When Zr2CuN [P63/mmc] is calculated with r2SCAN, the volume per atom is 15.5 Å^3/atom.